Computed values

Formula, Case, Method, Remark, Initial-state chemical shift of the O 1s binding energy from its mean in the defect-free film [eV], Defect-induced initial-state shift in the O 1s binding energy of the same atom [eV]
a-InGaZnO4 model prepared by cooling at 3 K/ps, "O atom (bonded to 2 In and 1 Ga; 2.93 Å from the defect) at an O vacancy (charge 0; the missing O was bonded to 2 In and 1 Ga; nearest metals Ga at 1.5 Å, In at 1.8 Å, In at 2.4 Å, Zn at 3.2 Å and Zn at 3.2 Å)", r²SCAN, not checked against measurements; a learned potential made the glass; with the core hole its sign may differ, -0.15, -0.19
amorphous indium gallium zinc oxide with an atomic ratio of In:Ga:Zn = 1:1:4, "O atom (of a hydroxyl; neighbours Zn at 2.02 Å (which has 4 O), In at 2.10 Å (4 O), Zn at 2.34 Å (5 O); H at 1.009 Å; 1.01 Å from the defect) at interstitial H (charge -1; as a hydroxyl; nearest metals In at 2.5 Å, Zn at 2.7 Å, Zn at 2.7 Å, Zn at 2.7 Å and Zn at 2.7 Å)", r²SCAN, "not checked against measurements; a learned potential made the glass; metals trap two of the electrons, and in HSE06 such forms are almost never as stable as charge +1; includes a lasting rearrangement of the glass; without the cell's charged background, about 0.2 eV higher per unit of positive charge; with the core hole its sign may differ", -0.14, -0.28
amorphous In-Ga-Zn oxide (In:Ga:Zn = 5:1:3), "O atom (bonded to 2 In and 2 Zn; 2.78 Å from the defect) at interstitial H (charge -1; as H on metal; nearest metals In at 1.8 Å, In at 2.3 Å, In at 2.4 Å, Zn at 2.7 Å and In at 3.4 Å)", r²SCAN, "not checked against measurements; a learned potential made the glass; usually not the lowest form at this charge; includes a lasting rearrangement of the glass; without the cell's charged background, about 0.2 eV higher per unit of positive charge; with the core hole its sign may differ", -0.14, 0.22
amorphous indium gallium zinc oxide with an atomic ratio of In:Ga:Zn = 2:1:1, "O atom (bonded to 3 In; 3.24 Å from the defect) at an O vacancy holding two H (charge 0; as two H on metals; the missing O was bonded to 2 In and 2 Zn; nearest metals Zn at 2.0 Å, In at 2.1 Å, In at 2.2 Å, Zn at 2.5 Å and Zn at 3.4 Å)", r²SCAN, not checked against measurements; a learned potential made the glass; with the core hole its sign may differ, -0.42, 0.05